Computed values

r2SCAN run on La4Rh3Ga16 (P4/mmm) finished: field gradient Vzz (La) = 3.41 ×10²¹ V/m², field gradient's asymmetry (La) = 0.85, quadrupole coupling size (La) = 17.0 MHz, highest NQR line (La) = 3.36 MHz
r2SCAN+rVV10 run on ordered In0.5Al0.5F3 (C2/m) finished: bulk modulus = 61 GPa